the (0 1 0) ZrSn2 surface (Fddd, orthorhombic) (4.8 Å thick layer) was studied in r2SCAN, where its density of states within about 0.2 eV of the Fermi level equals 0.640 states/eV per atom.
IrPtGeSi (Pmn21, orthorhombic) was studied in PBEsol, where its volume equals 15 Å³/atom.
the (0 1 0) Ti2SO surface (Imm2, orthorhombic) (9.2 Å thick layer) was studied in PBEsol, where its mean distance to the nearest neighbour equals 2.122 Å, its distance between the film's outermost nuclei equals 7.510 Å and its shortest distance between two atoms equals 1.930 Å.
Ag9Ga2Sn (P-3m1, trigonal) was studied in PBEsol, where its bulk modulus equals 106 GPa.
The (1 0 0) surface plane of HfSiTe (hafnium silicon telluride) (P4/nmm, tetragonal) (5.5 Å thick layer) was studied in PBE (remark: doubtful), where its density of states within about 0.2 eV of the Fermi level equals 0.481 states/eV per atom.
Within PBEsol, Zn on the Li site in Li2PbTa2O7 (I4/mmm, tetragonal) (substituted fraction x = 1/4) is found to have a substitution energy of 2.8 eV.
Within PBEsol, the (11-20) InGa2As2Bi surface (P3m1, trigonal) (4.3 Å thick layer) is found to have an ionization energy of 4.9 eV.
Within HSE06@PBE, the (11-20) surface plane of KLuS2 (potassium lutetium sulfide) (R-3m, rhombohedral) (4.0 Å thick layer) is found to have an electron affinity of 2.1 eV.
Neutral antisite Mg on the Ti sublattice in a sheet of MgTiO3 (magnesium metatitanate) (supercell size: 30 atoms) was studied in HSE06 (remark: doubtful), where its electron affinity equals 4.7 eV.
Ag on the Pb site (site 2 of 2) in Pb3ZrTi2O9 (Pmm2, orthorhombic) (substituted fraction x = 1/6) was studied in PBEsol (remark: doubtful: the result may have an error that comes from the set-up or the analysis), where its mean distance from the doped site to its 8 nearest neighbours equals 2.604 Å.
Within PBE, NbWCN (Pmm2, orthorhombic) is found to have a lattice constant a of 2.864 Å, a lattice constant b of 2.947 Å and a lattice constant c of 5.120 Å.
Within PBEsol, the (11-20) surface of MnNiSeTe (P3m1) (5.8 Å film) is found to have a work function of 5.0 eV.
The (11-20) surface of InGaAlAs3 (P3m1) (8.3 Å film) was studied in LDA, where its ionization energy equals 5.2 eV.
A freestanding sheet of Hf6S10TeSe was studied in HSE06, where its electron affinity equals 4.8 eV.
Within LDA, a neutral Li interstitial in orthorhombic palladium diselenide (supercell size: 24 atoms) is found to have a density of states within about 0.4 eV of the Fermi level of 0.579 states/eV per atom.
TiBi2AlO6 (R-3, rhombohedral) was studied in MACE-MPA-0 (machine-learned potential), where its volume equals 12 Å³/atom.
the (11-20) MnCo surface (P-6m2, hexagonal) (4.9 Å thick layer) was studied in PBEsol (remark: doubtful), where its mean distance to the nearest neighbour equals 2.291 Å, its distance between the film's outermost nuclei equals 3.435 Å and its shortest distance between two atoms equals 2.273 Å.
The (0 0 1) surface plane of TiO2 (titania) (Pnma, orthorhombic) (18.0 Å thick layer) was studied in LDA+U (remark: doubtful: it includes the strain energy of another functional's geometry), where its surface energy equals 1.0 J/m2. Experimentally, TiO2 (rutile, P42/mnm) has a mean surface energy of 2.2 J/m² (anhydrous surface).
Within r2SCAN, neutral antisite Sn on the Ge sublattice (site 2 of 5) in ordered Ge2.5Sn0.5N4 (Pm, monoclinic) (28 atoms per supercell, pure elements as reference) (remark: doubtful: it includes the strain energy of another functional's geometry) is found to have a formation energy of 1.2 eV.
The (010) surface of TaMo5 (Cmmm) (6.7 Å film) was studied in PW91, where its computed band gap equals 0.0 eV.
FeCoP (Pnma, orthorhombic) was studied in r2SCAN (remark: doubtful: it includes the strain energy of another functional's geometry), where its formation energy equals -0.4 eV/atom.
the (1 1 0) Ti2HgSn surface (Pmmm, orthorhombic) (4.8 Å thick layer) was studied in LDA (remark: doubtful: it includes the strain energy of another functional's geometry), where its surface energy equals 1.4 J/m2.
Within PBE, ZrSnSe4 (Imma, orthorhombic) is found to have a formation energy of -0.8 eV/atom.
A sheet of InGa3Te2SeS was studied in HSE06 (remark: doubtful), where its ionization energy equals 5.9 eV.
the (0 0 1) LaNiBN surface (P4/nmm, tetragonal) (7.4 Å thick layer) was studied in PBEsol, where its mean distance to the nearest neighbour equals 1.909 Å, its distance between the film's outermost nuclei equals 4.954 Å and its shortest distance between two atoms equals 1.446 Å.
Zn on the Al site in YGaAlN3 (Cm, monoclinic) (substituted fraction x = 1/6) was studied in PBE, where its lattice constant a equals 5.884 Å, its lattice constant b equals 10.32 Å, its lattice constant c equals 5.215 Å, its mean distance from the doped site to its 4 nearest neighbours equals 2.047 Å and its change in volume per atom equals 0.831 %.
A neutral Zn vacancy (next to 3 S and 1 Se) in Zn2SSe (R3m) (28-atom cell, from the pure elements) was studied in PBE+D3(BJ) (remark: doubtful: it includes the strain energy of another functional's geometry), where its formation energy equals 3.5 eV.
Within PBE, the (1 0 0) Co2HfSi2 surface (I4/mmm, tetragonal) (7.4 Å thick layer) (remark: doubtful: it includes the strain energy of another functional's geometry) is found to have a surface energy of 2.6 J/m2.
Neutral antisite Al on the B sublattice in MoAlB MAB phase (30 atoms per supercell, pure elements as reference) was studied in PET-OMAD-S (machine-learned potential), where its formation energy equals 2.7 eV.
The (100) surface of Pb3S2Se (Imm2) (8.6 Å film) was studied in PBE, where its computed band gap equals 1.2 eV.
Within PBE, Li on the Mg site in MgIn3 (Pm-3m, cubic) (substituted fraction x = 1/8) is found to have a substitution energy of -0.4 eV.
Ruddlesden-Popper Sr2MnO4 was studied in AM05 (remark: not the ground state; doubtful), where its density of states within about 0.2 eV of the Fermi level equals 0.147 states/eV per atom and its spin polarisation near the Fermi level equals 99.45 %.